According to PBEsol, antipolar o-HfO2 (Pbca) with Si substituted at 6.25% of the cation sites (clamped to the polar phase's (111) plane at -2% biaxial strain, in its own lowest orientation, one quasi-random Hf30Si2O64 cell) (remark: not checked against measurements) has a min(a_pc, b_pc, c_pc) of 4.950 Å, an intermediate pseudocubic lattice parameter of 4.999 Å and a maximum pseudocubic lattice parameter of 5.161 Å.
At the r2SCAN level, the intrinsic stacking fault on (111) in a random fcc Al0.917Si0.083 alloy (without segregation) (remark: rough) shows a normal displacement across the fault (positive for expansion) of 0.10 Å.
At the RPBE level, 5-atom cobalt cluster on the (111) surface of rhodium (unreacted with the surface) (remark: the same calculation in r2SCAN+rVV10 missed its lab check) shows an energy of the heaped or upright form less the flat-lying form of 0.64 eV.
At the r2SCAN level, a Zn atom (bonded to 4 O; to 5 O without the defect; 3.31 Å from the defect) at an O vacancy holding one H (charge -1; as H on metal; the missing O was bonded to 2 In and 2 Zn; nearest metals Zn at 1.9 Å, Zn at 2.0 Å, In at 2.2 Å, In at 2.4 Å and Zn at 3.3 Å) in amorphous oxide of In and Zn in the atomic ratio 1:2 (remark: such values missed their lab check; a learned potential made the glass; it may ionize in a larger cell; metals trap two of the electrons, and in HSE06 such forms are almost never as stable as charge +1) shows a C_Q(⁶⁷Zn) of -17.2 MHz and an asymmetry parameter η of the electric field gradient tensor of 0.31.
At the RPBE//rev-vdW-DF2 level, the reaction CH2CHCHC* → CHCHCHC* + H* on Co/Si-terminated CoSi(100) (remark: not checked against measurements) shows a reaction energy for separately adsorbed reactants and products of 0.06 eV.
According to r2SCAN, the recoil ejection of F from the surface of F-modified H-Si(111) (originally one H on each top Si, 5.2 F/nm² in place of H) (kick along the outward normal to the F atom, which has 1 F-Si bond to the surface and is outermost, 1.15 nm² cell at 0 K) (remark: Bader's method divides the host's own bonds unreliably) has an average QTAIM charge of the Si atoms directly bonded to it before the impulse of 0.71 e.
At the harmonic transition-state theory on r2SCAN+rVV10//rev-vdW-DF2 level, SiCl3OC(CH3)(CHC(CH3)(O))* → acac* + SiCl3* on the Si-terminated IrSi(011) surface (b < a < c) (acac: acetylacetonate) (remark: the same calculation in rev-vdW-DF2 missed its lab check on barriers; a lower, chelated state may have been missed) shows a decadic logarithm of the forward rate coefficient in s⁻¹ at 200 °C of -4.6, a decadic logarithm of the forward rate coefficient in s⁻¹ at 300 °C of -1.4 and a decadic logarithm of the forward rate coefficient in s⁻¹ at 400 °C of 0.8.
According to r2SCAN + Boltzmann transport with a constant mean free path, Heusler Ni2NbAl (r2SCAN structure) (remark: this method missed its lab check; the lattice has imaginary phonons at 295 K in one or more functionals) has an apparent charge-carrier density from the modulus of the mean Hall constant at 295 K of 2.08 ×10²² cm⁻³ and a Hall mobility at 295 K normalized to a 1 nm mean free path of 2.39 cm2/V·s.
According to ωB97M-V//ωB97X-D3(BJ), gaseous GaMe2(OiPr) (name: isopropoxodimethylgallium) has an O 2p contribution to the orbital from which the electron is removed in vertical ionisation of 69 %, a C 2p contribution to the orbital from which the electron is removed in vertical ionisation of 16 %, a H 1s contribution to the orbital from which the electron is removed in vertical ionisation of 7 %, a Ga 4p contribution to the orbital from which the electron is removed in vertical ionisation of 4 % and an RMS radius of the orbital vacated by vertical ionization of 1.4 Å.
At the r2SCAN + SOC level, HfCo3B2 [P6/mmm, hexagonal] (r2SCAN structure) (remark: the lattice has imaginary phonons at 295 K in one or more functionals) shows a product of bulk resistivity and electron mean free path for current along a, with constant mean free path of 23.6 ×10⁻¹⁶ Ω m², a c-axis ρ₀λ figure of merit in the constant-mean-free-path approximation of 6.02 ×10⁻¹⁶ Ω m² and a ρλ product (constant mean free path, from the direction-averaged conductivity) of 12.0 ×10⁻¹⁶ Ω m².
At the r2SCAN+rVV10 level, an inhibitor layer of hexafluoroacetylacetone (enol) (bound by Hhfac → C5HO2F6* + ½ H2) on bare TiN(100) (1.78 nm² cell, 0.6 molecules per nm²) shows a projected vdW area of the molecules per unit surface area, overlaps counted once of 0.26, a largest pinhole diameter of 9.9 Å and a mean molecular height above the surface, measured to the topmost atom of 4.1 Å.
According to HSE06 on r2SCAN+rVV10 geometries, wurtzite GaN with Sc on 33.3% of the cation sites ((0001) film at +3% biaxial strain, one quasi-random Ga32Sc16N48 cell, lowest unconstrained path found for polarization reversal in 48 formula units) has a computed bandgap (at the transition state) of 3.1 eV.
At the optB88-vdW//r2SCAN+rVV10 level, RuO4 adsorbed on a full inhibitor layer of methanesulfonic acid (bound by MeSO3H → CH3SO3* + ½ H2; 5.7 per nm²) on bare Ru(0001) (1.57 nm² cell) (remark: not checked against measurements; the adsorbed precursor is ionized, so this holds only at about one per cell) shows a non-dissociative adsorption energy (negative if bound) of -1.64 eV.
According to HSE06 (relaxed in HSE06), the O-site N dopant in amorphous InGaZnO (In/Ga/Zn = 4/2/3) (at an O site originally bonded to Ga at 1.85 Å, In at 2.09 Å, In at 2.14 Å, Fermi level at the conduction band minimum, against ½N2 and ½O2) (remark: a learned potential made the glass; not checked against measurements, and a related check on crystals missed; one site in one model; includes a lasting rearrangement of the glass) has an E_f (q = -1) of 4.20 eV.
At the PW6B95-D3(BJ)//ωB97X-D3(BJ) level, the reactant complex of the gas-phase reaction Al(CH3)3 + cyclo[NHSiH2NHSiH2] → Al(cyclo[NSiH2NHSiH2])(CH3)2 + CH4 (singlet; second reactant: a molecular model of a silazane ring of two Si; surface modeled: silicon nitride) (remark: not checked against measurements; a structure keeps a stray imaginary mode) shows a relative enthalpy at 298 K (vs. separated reactants) of -85.6 kJ mol⁻¹.
At the r2SCAN+rVV10//rev-vdW-DF2 level, chain-C6 adsorbed on Mo(321) (chain-C6: a chain of bare carbon atoms) (remark: the same calculation in rev-vdW-DF2 missed its lab check) shows a reaction energy of formation from gaseous CH4 and gaseous H2 of 7.43 eV.
At the PBEsol on HSE06 geometries level, hydrogen in an interstitial position complexed with a nitrogen substitutional on oxygen (H_i–N_O) in monoclinic Ga2O3 (charge +1, spin 1/2, on the O site with 3 Ga at a mean 1.87 Å, about C1 symmetry, nucleus: Ga with 4 O at 1.81 to 1.88 Å, 3.4 Å from the atom with the most spin) (remark: this charge is never the stable one) shows an e²qQ/h for ⁶⁹Ga of -23.1 MHz and a Voronoi spin population of the atom of -0.001 electrons.
According to harmonic transition-state theory on r2SCAN+rVV10//rev-vdW-DF2, the surface reaction MoO2Br2_ad → MoO2Br_ad + Br_ad on Si-terminated MoSi2(112) (tetragonal phase) in the presence of 12.1 coadsorbed O per nm² (1.24 nm² cell) (remark: the same calculation in rev-vdW-DF2 missed its lab check on clean surfaces' barriers; the surface itself rearranges; the layer rearranges into a higher form than its reference, and a lower one may exist; it may split as it lands; the layer has a lower arrangement that the search missed; may include a further rebuilding of the surface) has a decadic logarithm of the forward rate coefficient in s⁻¹ at 200 °C of -10.9, a decadic logarithm of the forward rate coefficient in s⁻¹ at 300 °C of -7.2 and a decadic logarithm of the forward rate coefficient in s⁻¹ at 400 °C of -4.6.
At the HSE06 level, interstitial Ga in zinc-blende GaP [F-43m] (charge 0, spin 1/2, about Cs symmetry, nucleus: Ga with 3 P at 2.30 to 2.43 Å and 1 Ga at 2.67 Å, part of the defect and with the most spin) (remark: this charge is never the stable one; the state is in doubt) shows a Voronoi spin population of the atom of 0.359 electrons, a PAW-sphere s spin population of the atom of 0.112 electrons, a spin-up minus spin-down p occupation in the atom's PAW sphere of 0.193 electrons and a d-orbital spin population in the atom's PAW sphere of 0.005 electrons.
At the r2SCAN-D4//ωB97X-D3(BJ) level, the gas-phase dissociative ionization e⁻ + Mo(EtCp)(CO)(NO) → Mo(EtCp)(NO) + CO⁺ + 2 e⁻ (remark: not checked against measurements; the double hybrid and the other functionals disagree; a ground state's spin is unsure) shows a thermodynamic threshold (T = 0 K) of 16.19 eV.
According to ωB97X-D3(BJ), gaseous CoOBr⁻ (quartet, anion of: bromooxocobalt) has a harmonic normal-mode frequency no. 1 of 4 counted from the lowest of 117 cm^-1, a harmonic normal-mode frequency no. 2 of 4 counted from the lowest of 118 cm^-1, a harmonic normal-mode frequency no. 3 of 4 counted from the lowest of 246 cm^-1 and a harmonic normal-mode frequency no. 4 of 4 counted from the lowest of 886 cm^-1.
At the r2SCAN level, a Ga atom (bonded to 4 O; 3.91 Å from the defect) at interstitial H (charge -1; as a hydroxyl; nearest metals Zn at 2.5 Å, In at 2.7 Å, Ga at 2.8 Å, In at 2.8 Å and In at 3.0 Å) in amorphous In-Ga-Zn oxide (In:Ga:Zn = 1:3:2) (remark: not checked against measurements; a learned potential made the glass; metals trap two of the electrons, and in HSE06 such forms are almost never as stable as charge +1; includes a lasting rearrangement of the glass; without the cell's charged background, about 0.2 eV higher per unit of positive charge; with the core hole its sign may differ) shows an initial-state chemical shift of the Ga 1s binding energy from its mean in the defect-free film of 0.09 eV and an initial-state Ga 1s core-level binding energy shift relative to the same atom in the defect-free structure of 0.07 eV.
At the r2SCAN+rVV10 level, Pca2₁ HfO2 with La on 12.5% and Ta on 12.5% of the cation sites (stress-free, one quasi-random Hf24La4Ta4O64 cell, lowest unconstrained path found for polarization reversal in 32 formula units) (remark: not checked against measurements; the polar phase is strongly distorted; the saddle is unconfirmed) shows a polarisation switching barrier of 4.2 meV per formula unit.
According to r2SCAN+rVV10, the reaction OH* + EtSH → SEt* + H2O (surface group's replacement) on hydroxylated monoclinic ZrO2(-111), with 4.5 bridging OH per nm² (1.33 nm² cell) (remark: the product isn't quite the equation's) has a zero-point vibrational energy (ZPVE) correction to the reaction energy between separated reactants and separated products of 0.01 eV.